Computed values

Compound; Symmetry; Case; Method; Remark; Result
Al substituting for Ga in free-standing monolayer GaS; -; -; HSE06 hybrid DFT; "the defect holds the carrier little better than the perfect sheet does; such values missed their lab check"; "transition level above valence band (+2/+1) -0.53 eV; transition level below conduction band (+2/+1) 3.77 eV; transition level relative to the vacuum level (+2/+1) -7.30 eV; transition level above valence band (+1/0) -0.17 eV; transition level below conduction band (+1/0) 3.41 eV; transition level relative to the vacuum level (+1/0) -6.95 eV"
vacancy of Pd in free-standing monolayer PdS2 (pentagonal); -; -; rev-vdW-DF2; such values missed their lab check; "transition level above valence band (+1/0) -0.34 eV; transition level below conduction band (+1/0) 1.64 eV; transition level relative to the vacuum level (+1/0) -6.12 eV; transition level above valence band (0/-1) 0.74 eV; transition level below conduction band (0/-1) 0.56 eV; transition level relative to the vacuum level (0/-1) -5.04 eV"
Te substituting for Ga in free-standing monolayer GaTe; -; -; r²SCAN+rVV10; such values missed their lab check; "transition level above valence band (+1/0) 0.27 eV; transition level below conduction band (+1/0) 1.58 eV; transition level relative to the vacuum level (+1/0) -5.27 eV; transition level above valence band (0/-1) 0.97 eV; transition level below conduction band (0/-1) 0.87 eV; transition level relative to the vacuum level (0/-1) -4.56 eV"
Ni substituting for Se in free-standing monolayer InSe; -; -; rev-vdW-DF2; "the same atoms are lower as another defect; such values missed their lab check"; "transition level above valence band (+1/0) -0.22 eV; transition level below conduction band (+1/0) 1.68 eV; transition level relative to the vacuum level (+1/0) -6.37 eV; transition level above valence band (0/-1) 1.85 eV; transition level below conduction band (0/-1) -0.39 eV; transition level relative to the vacuum level (0/-1) -4.30 eV"
wurtzite InN; P63mc; interstitial Al; DD-RSH-CAM + a hydrogenic model with r²SCAN's band mass; "an unsure finite-size correction; a lower state may be missing; this method missed its lab check"; "transition level above valence band (+3/+2) 0.63 eV; transition level below conduction band (+3/+2) 0.05 eV; transition level above valence band (+2/+1) 0.66 eV; transition level below conduction band (+2/+1) 0.02 eV; transition level above valence band (+1/0) 0.68 eV; transition level below conduction band (+1/0) 0.00 eV"
Si_Se defect in a free-standing 1T-PtSe2 monolayer; -; -; rev-vdW-DF2; such values missed their lab check; "transition level above valence band (+1/0) -0.13 eV; transition level below conduction band (+1/0) 1.44 eV; transition level relative to the vacuum level (+1/0) -6.00 eV; transition level above valence band (0/-1) 1.42 eV; transition level below conduction band (0/-1) -0.12 eV; transition level relative to the vacuum level (0/-1) -4.44 eV"
C (carbon); Fd-3m; substitutional Ru atom; DD-RSH-CAM; less sure for a partly filled d or f shell; "transition level above valence band (+1/0) 0.28 eV; transition level below conduction band (+1/0) 5.28 eV; transition level above valence band (0/-1) 5.10 eV; transition level below conduction band (0/-1) 0.46 eV"
substitutional S at the Mo site in a freestanding 2H-MoS2 monolayer under a compressive biaxial strain of 2%; -; -; HSE06 hybrid DFT; such values missed their lab check; "transition level above valence band (+1/0) 0.28 eV; transition level below conduction band (+1/0) 2.22 eV; transition level relative to the vacuum level (+1/0) -6.00 eV; transition level above valence band (0/-1) 1.49 eV; transition level below conduction band (0/-1) 1.01 eV; transition level relative to the vacuum level (0/-1) -4.79 eV"
β-trisilicon tetranitride; -; P–O complex (P_Si–O_N), in its lowest form at each charge; HSE06 hybrid DFT; not checked against measurements; "transition level above valence band (0/-2) 4.53 eV; pressure coefficient of the transition level's height above the valence band (0/-2) 16 meV/GPa; pressure coefficient of the transition level's depth below the conduction band (0/-2) -2 meV/GPa"
c-elemental silicon; -; N–Ge complex (N_Si–Ge_Si), in its lowest form at each charge; DD-r²SCAN; -; "transition level above valence band (+1/0) 0.20 eV; pressure coefficient of the transition level's height above the valence band (+1/0) 29 meV/GPa; pressure coefficient of the transition level's depth below the conduction band (+1/0) -46 meV/GPa"
O_S defect in a free-standing 1T-PtS2 monolayer; -; -; HSE06 hybrid DFT; "the defect holds the carrier little better than the perfect sheet does; such values missed their lab check"; "transition level above valence band (+1/0) -0.25 eV; transition level below conduction band (+1/0) 2.93 eV; transition level relative to the vacuum level (+1/0) -7.26 eV; transition level above valence band (0/-1) 2.86 eV; transition level below conduction band (0/-1) -0.17 eV; transition level relative to the vacuum level (0/-1) -4.16 eV"
diamond-cubic germanium; -; substitutional Rh atom; HSE06 hybrid DFT; "an unsure finite-size correction; spin-orbit coupling matters here, and is left out; less sure for a partly filled d or f shell; this method missed its lab check"; "transition level above valence band (0/-1) 0.38 eV; transition level below conduction band (0/-1) 0.38 eV"
alpha-quartz silicon(IV) oxide; -; Au substituting for Si, net spin 2 μB at charge +1 and 1 μB at charge 0; r2SCAN meta-GGA; this method missed its lab check; "transition level above valence band (+1/0) 0.37 eV; transition level below conduction band (+1/0) 6.24 eV"
rhombohedral YOF; R-3m; C on F's site; HSE06 hybrid DFT; "an unsure finite-size correction; the host's gap may be too narrow"; "transition level above valence band (+5/+3) 2.65 eV; transition level below conduction band (+5/+3) 3.97 eV"
HfZrO4; Cmmm; interstitial B; HSE06 hybrid DFT; "a lower state may be missing; the host's gap may be too narrow; this method missed its lab check"; "transition level above valence band (+3/-3) 4.62 eV; transition level below conduction band (+3/-3) 0.69 eV"
ordered GeSe0.75S0.25; P-1; Cr in an interstitial position, an ordered alloy; DD-RSH-CAM; "a lower state may be missing; less sure for a partly filled d or f shell; a less sure level; this method missed its lab check"; "transition level above valence band (+2/0) 0.95 eV; transition level below conduction band (+2/0) 0.46 eV"